Simulation summary

Compound & Space group & Case & Method & Mean density of states in a window of roughly ±0.4 eV centred on EF [states/eV per atom] \\
\hline
TiZrCN & P4mm & B substitutional on C (B_C) (next to 5 Ti and 1 Zr), sublattice concentration 1/8 & PBEsol & 0.246 \\
ScTe & P63/mmc & - & PBEsol & 0.581 \\